First-principles data

Task: estimate the DFT-PBEsol result for cadmium hafnate [R-3, #148] (+2.4% biaxial strain in the (10-10) plane, other dimensions held) (remark: without LO-TO splitting).
Answer: highest phonon wavenumber at q = 0 (without LO–TO splitting) 611 cm-1

Q: What does DFT-PBEsol give for ordered Al0.8Ga0.2N [Immm, #71] (remark: without LO-TO splitting)?
A: The highest phonon wavenumber at q = 0 (without LO–TO splitting) is 770 cm-1.

Q: What does DFT-PBEsol give for ordered LiTa0.5Nb0.5O3 [Amm2, #38] (-0.5% biaxial strain in the (001) plane) (remark: without LO-TO splitting)?
A: The highest phonon wavenumber at q = 0 (without LO–TO splitting) is 875 cm-1.

Q: What does DFT (r2SCAN) give for Ag3As11 [Cm] (+2% biaxial strain in the (001) plane, other dimensions held) (remark: without LO-TO splitting)?
A: The highest phonon wavenumber at q = 0 (without LO–TO splitting) is 263 cm-1.

Task: estimate the SevenNet-l3i5 (machine-learned potential) result for GaPt5P [P4/mmm, #123] (-4.5% uniaxial strain along [110], other dimensions held) (remark: without LO-TO splitting).
Answer: highest phonon wavenumber at q = 0 (without LO–TO splitting) 368 cm-1

Task: estimate the DFT (r2SCAN) result for LiCsTeCl6 [P312, #149] (at 6 GPa) (remark: without LO-TO splitting).
Answer: highest phonon wavenumber at q = 0 (without LO–TO splitting) 359 cm-1

Q: What does rVV10 give for Hf3S2Se2Te2 [P3m1, #156] (-2.25% biaxial strain in the (0001) plane) (remark: without LO-TO splitting)?
A: The highest phonon wavenumber at q = 0 (without LO–TO splitting) is 292 cm-1.

Task: estimate the PET-OMat-S (machine-learned potential) result for ordered Zr0.5Hf0.5Ru [P4/mmm, #123] (remark: without LO-TO splitting).
Answer: highest phonon wavenumber at q = 0 (without LO–TO splitting) 242 cm-1